Calculated properties

compound  space group  system  functional  remark  result  measured
Mo2F5  C2/c  -  PBEsol  not the ground state  largest normal-mode wavenumber at the simulation cell's Brillouin-zone center 559.4 cm⁻¹  -
CdSe (cadmium selenide)  -  2D form  r2SCAN  -  frequency of the lowest Γ-point optical mode (negative values denote imaginary frequencies) 26.20 cm⁻¹  -
In2Ga2Se3Te  -  sheet, +0.75% biaxial strain in its plane  PBEsol  -  average distance from each atom to its closest neighbor 2.531 Å; vertical distance between the top and bottom atoms 5.281 Å; shortest Te–X distance (X in the first shell) 2.631 Å; d_max from Te to its first coordination shell 2.798 Å  -
WSMoO9  P2/m  -  PBE  -  formation energy -1.3 eV atom⁻¹  -
SnGeSiN4  Pm  [010]–[001] shear strain: +1.8%  PBE  -  strain energy 0.627 meV atom⁻¹; shear stress component 0.839 GPa  -
Mo4SeS7  Cm  +1.5% biaxial strain in the (001) plane  PBE+D3(BJ)  -  atomic volume 18 Å³ per atom  -
TaMoAs2I2  Cm  +2% uniaxial strain parallel to [010]  PBE+D3(BJ)  -  a-axis length 12.80 Å; b lattice parameter 3.559 Å; unit cell dimension c 6.035 Å; crystallographic density Dx 8.316 g/cm^3; average distance from each atom to its closest neighbor 2.628 Å; shortest Mo–X distance (X in the first shell) 2.547 Å  -
Al3GaS6  R3  +1.5% uniaxial strain parallel to [0001]  PBEsol  -  strain energy 1.678 meV atom⁻¹; uniaxial stress σ (positive in tension) 2.263 GPa  -
RbPbI2Br  Pmmm  external pressure of 3 GPa  optB88-vdW  -  effective mass of electrons 0.31 m_e  -
zinc-blende GaAs  F-43m  -0.75% biaxial strain in the (110) plane  PBE0  -  calculated Eg 1.5 eV  unstrained GaAs (cubic, F-43m): band gap = 1.42 eV (direct)
Ta4Co7Cu  C2/m  -  AM05  -  formation energy -0.2 eV atom⁻¹  -
ZrTi3Si4  Pm  -  LDA  -  density of states N(E) averaged over approximately EF ± 0.2 eV 0.308 states/eV per atom  -